{"formula": "InGaZnO4", "sg": "#10", "case": "Li_{Zn}-H_{i}, Ga and Zn ordered in rows, charge +1, spin 1/2, about C1 symmetry, nucleus: O with 2 Ga at 1.91 to 2.11 Å and 2 Zn at 1.97 to 2.02 Å, 2.65 Å from the atom with the most spin", "xc": "HSE06", "isotropic ¹⁷O hyperfine coupling a [MHz]": -7.98, "axial ¹⁷O hyperfine coupling b (A∥ = a + 2b) [MHz]": -10.4, "quadrupole coupling eQVzz/h of ¹⁷O [MHz]": -2.34, "field-gradient asymmetry η": 0.69, "net spin on the atom (in its Voronoi cell) [electrons]": 0.056, "net s spin on the atom (in its PAW sphere) [electrons]": 0.001}
{"formula": "gaseous SiH(NiPr2)", "case": "name: (diisopropylamido)hydridosilicon", "xc": "PBE0-D3(BJ)//ωB97X-D3(BJ)", "remark": "not checked against measurements", "vertical ionization energy [eV]": 8.02, "adiabatic ionization energy [eV]": 7.53}
{"formula": "AlCl adsorbed on Ru(0001)", "case": "cell cross-section 1.02 nm^2", "xc": "RPBE//rev-vdW-DF2", "remark": "not checked against measurements", "mean adsorption energy per adsorbate (negative if bound) (1.0 per nm²) [eV]": -2.63, "mean adsorption energy per adsorbate (negative if bound) (7.9 per nm²) [eV]": -2.79, "mean adsorption energy per adsorbate (negative if bound) (8.8 per nm²) [eV]": -2.59}
{"formula": "Rh(CH2CHCH2)2(CH2CCH2) on Si-terminated RhSi(011) in the MnP structure, indexed with b < a < c", "xc": "rev-vdW-DF2", "shortest bond from adsorbate Rh to surface Si [Å]": 2.31, "shortest bond from adsorbate Rh to surface Rh [Å]": 2.76, "shortest bond from adsorbate C to surface Si [Å]": 1.91, "shortest bond from adsorbate C to surface Rh [Å]": 2.39, "longest Rh-C bond length within the adsorbate [Å]": 2.38, "longest C-C bond length within the adsorbate [Å]": 1.51}
{"formula": "gas-phase dissociative ionization e⁻ + Zr(NH2)2(NMe2) → Zr(NH2)(NMe2)⁺ + NH2 + 2 e⁻", "xc": "B2GP-PLYP-D3(BJ)//ωB97X-D3(BJ)", "remark": "not checked against measurements", "thermochemical threshold energy at 0 K [eV]": 10.12}
{"formula": "Al2La", "sg": "Fd-3m", "case": "0.2 at.% excess La", "xc": "PBEsol + transition-state theory with r2SCAN vibrations", "remark": "the same calculation in r2SCAN missed its lab check on diffusion in compounds; a lower path may exist", "Arrhenius activation energy at 300 °C of the net-transport (not tracer) diffusivity of Al [eV]": 1.69, "log10 of the net-transport (not tracer) diffusivity of Al in cm²/s at 100 °C": -25.8, "log10 of the net-transport (not tracer) diffusivity of Al in cm²/s at 300 °C": -17.8, "log10 of the net-transport (not tracer) diffusivity of Al in cm²/s at 400 °C": -15.6}
{"formula": "monoclinic (P21/c) ZrO2 with Al on 3.12% of the cation sites and F on 1.56% of the anion sites", "case": "stress-free, one quasi-random Zr31AlO63F cell", "xc": "r2SCAN+rVV10", "remark": "not checked against measurements", "shortest edge of the pseudocubic cell [Å]": 5.130, "middle edge of the pseudocubic cell [Å]": 5.199, "longest edge of the pseudocubic cell [Å]": 5.318}
{"formula": "clean 2×1-reconstructed Si(001) surface with one Sb impurity just beneath the reaction site", "case": "reaction SiH2Cl2(g) → SiHCl2* + H* (dissociative adsorption) at the two atoms of one dimer (bare Si and bare Si), periodic surface cell, 2.36 nm²", "xc": "rev-vdW-DF2//r2SCAN+rVV10", "remark": "r2SCAN+rVV10 missed its lab check on barriers", "activation barrier (from the adsorbed state) [eV]": 0.28, "transition-state energy (relative to the separated reactants) [eV]": -0.02, "reverse barrier [eV]": 1.90, "overall barrier (largest rise from any state to a later one) [eV]": 0.28}